DFT results

| Formula | System | Functional | Remark | Shortest bond from adsorbate Co to surface Si [Å] | Shortest bond from adsorbate C to surface Si [Å] | Shortest bond from adsorbate N to surface Si [Å] | Longest C-C bond length within the adsorbate [Å] | Co-N bond length within the adsorbate [Å] | Longest C-N bond length within the adsorbate [Å] |
|---|---|---|---|---|---|---|---|---|---|
| Co(CH3CH(CH2)NC(CH3)NCH(CH3)CH3) adsorbed on Co/Si-terminated CoSi(100) precovered with 15.4 Si per nm² | surface cell area 1.56 nm² | rev-vdW-DF2 | the surface itself rearranges; the layer rearranges into a higher form than its reference, and a lower one may exist; the layer is metastable | 2.25 | 1.91 | 1.78 | 1.53 | 2.05 | 1.49 |